Calculations on the (0 1 0) PdCdO₃ surface (Cc, no. 9) (7.1 Å thick) with GGA-PBE yield a WF of 6.16 eV.
Calculations on a (10-10)-oriented film of NiTe (roughly 10 Å in thickness, outermost Te sites occupied by Se) with GGA-PBEsol yield a WF of 5.08 eV.
With GGA-PBE, we obtain for the (11-20) TiCrC₂ surface (R-3m, no. 166) (4.4 Å thick) (remark: doubtful) a WF of 4.16 eV.
Calculations on a (100)-oriented film of ordered Hf₀.₅Ti₀.₅Ge₀.₅Si₁.₅ (~9 Å thick, indexed on the ordered crystal's axes) with r²SCAN yield a WF of 4.07 eV.
Calculations on the (0 0 1) rocksalt HfN surface (Fm-3m, no. 225) (6.7 Å thick) with PW91 yield a WF of 2.25 eV. Measurements on HfN (Fm-3m) find a work function of 3.7 eV.
Calculations on the (001) surface of CuSe2 (Pa-3) (6.0 Å film) with GGA-PBE yield a WF of 5.25 eV.
Calculations on a (001)-oriented film of ScSe (roughly 8 Å in thickness, outermost Sc sites occupied by Pb) with GGA-PBEsol yield a WF of 3.22 eV.
Calculations on the (0 1 0) NiSi surface (Pmmn, no. 59) (14.7 Å thick) with GGA-PBE yield a WF of 4.80 eV. As measured, NiSi (Pnma) has a work function of 4.82 eV.
With GGA-PBEsol, we obtain for the (1 0 0) Nb₂V₂CN₃ surface (Imm2, no. 44) (5.7 Å thick) a WF of 4.07 eV.
With GGA-PBEsol, we obtain for the (311) surface of CoCu2 (Fm-3m) (4.9 Å film) (remark: doubtful: the cells may differ in a second way, such as a distortion that only some of them made, so their differences needn't come from the stated change) a WF of 4.43 eV.
Calculations on the (1 1 0) B2 RuAl surface (Pm-3m, no. 221) (10.5 Å thick) with GGA-PBEsol yield a WF of 4.81 eV.
With GGA-PBE, we obtain for the (10-10) HfRhGa surface (P-62m, no. 189) (6.3 Å thick) a WF of 4.09 eV.
Calculations on the (1 0 0) MnP-type PtGe surface (Pnma, no. 62) (5.8 Å thick) with GGA-PBE yield a WF of 4.87 eV.
With LDA, we obtain for a 2D form of CoI₂ (P-3m1, no. 164) (4 ML) a WF of 4.77 eV.
With GGA-PBE, we obtain for the (1 1 0) D03 TaW₃ surface (6.7 Å thick) a WF of 4.89 eV.
With r²SCAN, we obtain for the (11-20) surface of Ba2N (R-3m) (7.9 Å film) a WF of 1.84 eV.
With GGA-PBE, we obtain for the (010) surface of HfZrTiN3 (Imm2) (6.7 Å film) a WF of 2.42 eV.
With r²SCAN, we obtain for the (100) surface of CaPd2As2 (I4/mmm) (4.3 Å film) a WF of 4.18 eV.
With GGA-PBE, we obtain for the (10-10) surface of W2MoN3 (P-62m) (8.6 Å film) a WF of 4.57 eV.
With LDA, we obtain for a 2D form of SbNbTe₄ (Pmn2₁, no. 31) (1-layer-thick film) (remark: doubtful) a WF of 4.65 eV.
Calculations on the (0 1 0) Ti₃CN₂ surface (C2/c, no. 15) (13.5 Å thick) with GGA-PBE yield a WF of 3.29 eV.
Calculations on a (001)-oriented film of MoSi₂ (roughly 8 Å in thickness, outermost Si sites occupied by Al) with LDA yield a WF of 3.51 eV.
Calculations on the (1 0 0) Ti₄CN surface (Cmmm, no. 65) (10.6 Å thick) with r²SCAN yield a WF of 3.63 eV.
Calculations on the (10-10) NiAs-type MoN surface (7.5 Å thick) with GGA-PBE yield a WF of 3.64 eV. Experimentally, MoN (phase not stated) has a work function of 5.33 eV (capacitor top electrode material).